Computed values

β-Ga2O3, C(O), charge 0, at a 3-fold site of O, Cs symmetry, local vibrational mode: the only one; r²SCAN (remark: may lie within the host's longitudinal optical band); mode kinetic energy fraction on the defect C 0.87; mode KE fraction on one Ga (1.97 Å from defect C) 0.02; fractional contribution to the kinetic energy of the mode from one oxygen atom located 1.62 Å from the defect carbon 0.02
CC(CF3)O* → CF3CO* + C* on Ir(211); optB88-vdW//rev-vdW-DF2 (remark: not checked against measurements); reaction energy E_rxn, non-interacting separate adsorbates -0.30 eV
an isolated pair of neutral Be and Na atoms, lowest electronic state found, the interaction energy over the bare nuclei's repulsion; scalar-relativistic r2SCAN (remark: not checked against measurements); screening function at an interatomic distance of 0.25 Å 0.280; screening function at an interatomic distance of 0.3 Å 0.236; screening function at an interatomic distance of 0.35 Å 0.205; screening function at an interatomic distance of 0.4 Å 0.177; screening function at an interatomic distance of 0.45 Å 0.150; screening function at an interatomic distance of 0.5 Å 0.126
ligand-exchange equilibrium [Zr(OH)2(H2O)6]²⁺ + C5H8O2 ⇌ [Zr(C5H7O2)(OH)(H2O)4]²⁺ + 3 H2O in water, ligand, in any protonation state: acetylacetonate; ωB97M-V/SMD//B3LYP-D4 with 12 explicit outer waters (remark: not checked against measurements, and ωB97M-V/SMD's mean absolute error on binding constants is 1.8 log units); log_10 K (25 °C) 5.0; standard reaction free energy ΔG° at 25 °C -28.8 kJ mol⁻¹